{"compound": "Cd2MgSTe2", "space_group": "#8", "system": "(010)-oriented surface, 6.6-Å-thick slab", "method": "PBEsol+D3(BJ)", "remark": "doubtful: it includes the strain energy of another functional's geometry", "surface energy [J m-2]": 0.60}
{"compound": "AlCu4WTi2", "space_group": "#11", "system": "(100)-oriented surface, 11.6-Å-thick slab", "method": "r²SCAN", "average distance from each atom to its closest neighbor [angstrom]": 2.543, "extent of the slab's atomic coordinates along the surface normal [angstrom]": 10.29, "closest atom–atom distance [angstrom]": 2.448}
{"compound": "ZrHf4CN4", "space_group": "#107", "system": "V_C⁰, 50 atoms per supercell", "method": "AM05", "near-Fermi-level density of states (DOS, window half-width ≈ 0.4 eV) [states/eV per atom]": 0.279}
{"compound": "ZnCu6Pt5", "space_group": "#71", "method": "r²SCAN", "near-Fermi-level density of states (DOS, window half-width ≈ 0.4 eV) [states/eV per atom]": 0.567}
{"compound": "Rh2MnTi", "space_group": "#123", "system": "(110)-oriented surface, 4.3-Å-thick slab", "method": "HSE", "computed bandgap energy [eV]": 0.00}
{"compound": "ordered NaNbSe1.5S0.5", "space_group": "#156", "method": "GGA-PBEsol", "mean atomic volume [Å^3/atom]": 19.3}
{"compound": "Ga5Ba5Si", "space_group": "#187", "system": "V_Ga⁰ (4-fold site), 33-atom cell, chemical potentials of the pure elements", "method": "GGA-PBEsol", "energy of formation [eV]": 1.69}
{"compound": "Ti2TaNi2Al5", "space_group": "P4/mbm", "system": "(100) surface, 12.9 Å film", "method": "HSE12s", "remark": "doubtful: it includes the strain energy of another functional's geometry", "surface energy [J m-2]": 1.63}